First-principles data

At the GGA-PBEsol level, GaNbO₄(001) (P2/c, no. 13) (7.4 Å thin film) shows an ionization potential (IP) of 6.8 eV.
At the HSE level, the (010) surface of InGa3AlP5 (Cm) (5.9 Å film) shows an ionization potential (IP) of 5.9 eV.
At the HISS level, the (010) surface of ScVO4 (P2/c) (10.4 Å film) shows an ionization potential (IP) of 9.4 eV.
According to r²SCAN, InAl₂P₃(010) (Cc, no. 9) (17.8 Å thin film) has an ionization potential (IP) of 5.8 eV.
According to DFT-LDA, the (010) surface of NaC (Immm) (13.5 Å film) has an ionization potential (IP) of 5.3 eV.
According to r²SCAN, a (100) film of Sr₂NiO₃Cl (around 8 angstroms thick, outermost nickel swapped out for manganese) has an ionization potential (IP) of 4.2 eV.
According to r2SCAN+D3(BJ), YCuBi₂(100) (P4/nmm, no. 129) (4.5 Å thin film) has an ionization potential (IP) of 4.1 eV.
According to GGA-PBEsol, a sheet of MoTe2 has an ionization potential (IP) of 4.9 eV.
According to HSE06+D3(BJ), a sheet of SnHgSe₂ (R3m, no. 160) (layer number N = 1) (remark: doubtful) has an ionization potential (IP) of 5.1 eV.
According to GGA-PBEsol, Mg₂ZnN₂(110) (I4/mmm, no. 139) (11.1 Å thin film) has an ionization potential (IP) of 4.4 eV.
According to HSE, the (010) surface of CdSiN2 (Pna21) (16.7 Å film) has an ionization potential (IP) of 6.2 eV.
According to r²SCAN, a sheet of Sn₃S₄Se₂ has an ionization potential (IP) of 6.5 eV.
According to HSE, CsNaCd₂Sb₂(112̄0) (P3̄m1, no. 164) (9.7 Å thin film) (remark: doubtful: this k-mesh is coarse for a metal) has an ionization potential (IP) of 3.8 eV.
At the HSE level, the (11-20) surface of SrVZnF6 (P312) (10.8 Å film) shows an ionization potential (IP) of 4.9 eV.
According to GGA-PBEsol, CsK₄H₅(100) (C2/m, no. 12) (11.7 Å thin film) has an ionization potential (IP) of 3.7 eV.
According to r2SCAN+rVV10, BaSrW₂O₈(100) (I4̄m2, no. 119) (7.8 Å thin film) has an ionization potential (IP) of 7.5 eV.